DFT results

When K2H6SnO6 (space group R-3) is calculated with PBE0@PBE, the theoretical E_gap is 6.16 eV.
We ran PET-MAD-S 1.6+D3(BJ) (machine-learned potential) on NaLiAg2In4S8 (space group C2) and found that its E_f is -0.89 eV/atom.
When FePtNi2 (space group Pmmm) is calculated with PBE, the minimum optical phonon frequency ω_min at the Γ point (imaginary modes negative) is 113.8 1/cm.
When F_{i}^0 in alpha-Sn (space group Fd-3m) (cell size N_atoms = 32) is calculated with PBE, the maximum atomic displacement in the host lattice is 0.411 angstrom.
We ran PBE on CuAl4(001) (space group C2/m) (5.9-Å-thick slab) and found that its electronic DOS in a window of about ±0.2 eV centered on the Fermi energy is 0.410 states/eV per atom.
When a (111) surface slab of Au (~12 Å thick, outermost Au replaced by Fe) is calculated with LDA, the work function is 4.85 eV.
When InGaAl2Sb4(010) (space group Cm) (8.8-Å-thick slab) is calculated with PBEsol, the theoretical minimum vertical band gap is 0.982 eV.
We ran PBEsol on TiTaS2(100) (space group Imm2) (9.8-Å-thick slab) and found that its electronic DOS in a window of about ±0.2 eV centered on the Fermi energy is 0.918 states/eV per atom.
When CdHg4Se4Te(010) (space group Imm2) (6.7-Å-thick slab) is calculated with PBE+D3(BJ), the electron affinity χ is 4.52 eV.
When Pd(001) (9.8-Å-thick slab) is calculated with PBE, the work function is 5.12 eV. Experimentally, Pd (Fm-3m) has a work function of 5 eV (photoelectric).
We ran PET-MAD-S 1.6+D3(BJ) (machine-learned potential) on MgCd2O3(11-20) (space group P3m1) (3.5-Å-thick slab) and found that its γ_surf is 0.97 J/m^2.
We ran r2SCAN on ZnNi3O4 (space group Pm-3m) (remark: not the ground state; doubtful) and found that its E_f is -1.22 eV/atom.
When a neutral H interstitial in InAlS3 (space group R3c) (30-atom cell) is calculated with r2SCAN, the maximum atomic displacement in the host lattice is 0.224 angstrom.
We ran LDA on Ga2PAs(11-20) (space group R3m) (3.9-Å-thick slab) and found that its electron affinity χ is 3.97 eV.
When a neutral Ti vacancy (site 2 of 2) in Ti3MoSi8 (space group C222) (36-atom cell, from the pure elements) is calculated with MACE-MPA-0 (machine-learned potential), the E_f is 3.24 eV.
We ran r2SCAN on CuPt-type InGaAs2(11-20) (10.4-Å-thick slab) and found that its IP is 5.12 eV.